triclinic C₁₀H₆Br₂AgI₄N₂ (P-1)
functional: r2SCAN+D3(BJ)
cell volume per atom: 18 Å3/atom